Simulation summary

LaAlTa2S8 (C2); r²SCAN; theoretical density 4.716 g/cm^3; average nearest-neighbor distance 2.383 Å; unit-cell edge length a 7.804 Å; unit cell dimension b 14.03 Å; c-axis lattice parameter 6.005 Å; β (conventional cell) 122.9 degrees
Zn4SnSiO8 (I-4); HSE06@PBE; computed direct band gap 3.619 eV
potassium hexabromoselenate (Fm-3m); GGA-PBEsol; computed direct band gap 1.889 eV
Pd3Nb2Se8 (Pbam); GGA-PBEsol; longest Se bond length in the first coordination shell 2.606 Å
low cristobalite (silica), P = 6 GPa; r2SCAN+rVV10; hole effective mass (harmonic mean over directions) 1.781 m0
SnCdS2 (P4/mmm), in the unit cell of SnGeS2; LDA; DOS within ~0.2 eV of E_F 0.195 states/eV per atom
GeHf3O8 (Cmmm); PET-OMat-S (machine-learned potential); mean atomic volume 12.0 Å^3/atom
CoZn3Fe8O16 (P-4m2); PBE+U; mean atomic volume 11.1 Å^3/atom
lithium gallium selenide (Ima2); PBEsol+D3(BJ) (remark: doubtful: the gap is so narrow that the bands may be inverted); conduction-band effective mass 0.12 m0
Ag2TaNbO6 (R3), under biaxial strain of +3.6% in the (0001) plane; GGA-PBEsol; total energy per atom referenced to zero strain 20.30 meV/atom; mean in-plane normal stress in the tension-positive convention 7.396 GPa
CdI2-type hafnium diselenide, under biaxial strain of -3% in the (0001) plane; PBE+D3(BJ); unit-cell edge length a 3.602 Å; c-axis lattice parameter 6.149 Å; theoretical density 8.085 g/cm^3; average nearest-neighbor distance 2.645 Å; shortest Hf–neighbor distance in the first coordination shell 2.645 Å; longest Hf bond length in the first coordination shell 2.645 Å [measured: unstrained HfSe2 (CdI2 type, P-3m1): a = 3.748 Å; unstrained HfSe2 (P-3m1): density = 7.46 g/cm³]
AgCrWS4 (P2/m); MACE-MPA-0 (machine-learned potential); mean atomic volume 21.5 Å^3/atom
wurtzite zinc telluride; PBEsol+D3; bulk modulus 59 GPa [measured: ZnTe (zincblende, F-43m): bulk modulus = 51 GPa]
W2PtNi (Pmmm), under biaxial strain of +1% in the (001) plane; GGA-PBE; lowest zone-center optical phonon frequency (negative if imaginary) 75.17 cm⁻¹
Sn2MgIn (Fm-3m); PET-OMAD-S (machine-learned potential); lowest zone-center optical phonon frequency (negative if imaginary) 61.41 cm⁻¹
Ru9Rh (P-6m2), -1.2% biaxial strain in the (0001) plane; r²SCAN; DOS within ~0.2 eV of E_F 0.800 states/eV per atom; total energy per atom referenced to zero strain 8.562 meV/atom; mean in-plane normal stress in the tension-positive convention -8.874 GPa